Calculated properties

With AM05, we obtain for LaPt2Ga2 in No. 129 (remark: doubtful: it includes the strain energy of another functional's geometry) an E_form of -0.95 eV atom⁻¹. With GGA-PBEsol, we obtain for La2Y2PTeSe2 in No. 10 (2/2 SL) an E_form of -1.77 eV atom⁻¹. With r²SCAN, we obtain for Sr2Ag2Pd2ZnGe3 in No. 3 (2/2 SL) an E_form of -0.50 eV atom⁻¹. With RPA@r2SCAN, we obtain for CoIr2Si2 in P-3m1 an E_form of -0.49 eV atom⁻¹. With GGA-PBEsol, we obtain for Sn4SSeTe2 in No. 166 an E_form of -0.36 eV atom⁻¹. With GGA-PBEsol, we obtain for La2Pt2CuAuZn4 in No. 11 (2/2 SL) an E_form of -0.59 eV atom⁻¹. With HSE, we obtain for Cr4CoRh in F-43m (1 + 1 superlattice) an E_form of 0.94 eV atom⁻¹. With GGA-PBEsol, we obtain for ZrPd2Ga in No. 194 an E_form of -0.78 eV atom⁻¹. With RPA@r2SCAN, we obtain for NbMo2 in No. 164 an E_form of -0.09 eV atom⁻¹. With GGA-PBEsol, we obtain for TaVCo2Ni2Si6 in No. 6 (1/1 SL) an E_form of -0.51 eV atom⁻¹. Calculations on TiIrRhZn in No. 216 with r²SCAN yield an E_form of -0.84 eV atom⁻¹. Calculations on ZrRh in No. 65 with BEEF-vdW yield an E_form of -0.77 eV atom⁻¹. With PET-OMAD-S (machine-learned potential), we obtain for LaScPd2InGa in P2/m (1 + 1 superlattice) an E_form of -0.79 eV atom⁻¹. Calculations on Hf6PtPd in No. 200 with r²SCAN yield an E_form of -0.41 eV atom⁻¹. Calculations on BaPtSnGe2 in No. 107 with PET-MAD-S 1.6 (machine-learned potential) yield an E_form of -0.68 eV atom⁻¹. Calculations on Mo4IrRhCo2 in P4/nmm (2 + 2 superlattice) with r2SCAN+rVV10 yield an E_form of -0.03 eV atom⁻¹.